According to DFT (r2SCAN), heavily oxygen-doped 3C-SiC (F-43m, doping concentration 3.0×10²¹ cm⁻³, 6.25% Si-site substitution) (periodic array of neutral dopants, at the undoped r2SCAN lattice, lowest competing form, site symmetry 3m) (remark: not checked against measurements) has an energy relative to the favoured configuration with site symmetry mm2 of 0.41 eV, an avg. NN bond length at the O atom of 2.001 Å, a shortest O nearest-neighbor distance of 1.501 Å, a longest O nearest-neighbor bond length of 2.168 Å and an off-centre displacement of oxygen of 0.34 Å.